Computed values

ordered Hf0.5Zr1.5Ni (Fmm2); r2SCAN; single-crystal elastic constant C11 173 GPa; single-crystal elastic constant C12 82.2 GPa; single-crystal elastic constant C13 97.9 GPa; single-crystal elastic constant C22 187 GPa; single-crystal elastic constant C23 135 GPa; single-crystal elastic constant C33 166 GPa
Mg2Pd2Bi (P4/mbm); r2SCAN; single-crystal elastic constant C11 128 GPa; single-crystal elastic constant C12 70.8 GPa; single-crystal elastic constant C13 67.9 GPa; single-crystal elastic constant C33 107 GPa; single-crystal elastic constant C44 37.8 GPa; single-crystal elastic constant C66 23.7 GPa
Zr4FeGa (P4/mcc); r2SCAN; single-crystal elastic constant C11 165 GPa; single-crystal elastic constant C12 88.3 GPa; single-crystal elastic constant C13 78.7 GPa; single-crystal elastic constant C33 164 GPa; single-crystal elastic constant C44 48.6 GPa; single-crystal elastic constant C66 18.2 GPa
K2Ga3 (I4/mmm); r2SCAN; single-crystal elastic constant C11 83.7 GPa; single-crystal elastic constant C12 2.4 GPa; single-crystal elastic constant C13 10.5 GPa; single-crystal elastic constant C33 37.3 GPa; single-crystal elastic constant C44 17.1 GPa; single-crystal elastic constant C66 14.9 GPa
Cu2SiTe3 (Cc); r²SCAN+rVV10; single-crystal elastic constant C44 24.4 GPa; single-crystal elastic constant C55 23.8 GPa; single-crystal elastic constant C66 32.9 GPa; single-crystal elastic constant C15 9.7 GPa; single-crystal elastic constant C25 -9.6 GPa; single-crystal elastic constant C35 0.2 GPa
Ba2Zn2B6O13 (P-1); r2SCAN; single-crystal elastic constant C11 138 GPa; single-crystal elastic constant C12 61.4 GPa; single-crystal elastic constant C13 34.8 GPa; single-crystal elastic constant C22 167 GPa; single-crystal elastic constant C23 23.5 GPa; single-crystal elastic constant C33 101 GPa
SrLaCrO4 (I4mm); r²SCAN+U; single-crystal elastic constant C11 296 GPa; single-crystal elastic constant C12 67.8 GPa; single-crystal elastic constant C13 94.3 GPa; single-crystal elastic constant C33 300 GPa; single-crystal elastic constant C44 80.8 GPa; single-crystal elastic constant C66 76.3 GPa
Pr4O4Se3 (Amm2); r2SCAN; single-crystal elastic constant C11 160 GPa; single-crystal elastic constant C12 48.5 GPa; single-crystal elastic constant C13 48.6 GPa; single-crystal elastic constant C22 178 GPa; single-crystal elastic constant C23 60.1 GPa; single-crystal elastic constant C33 124 GPa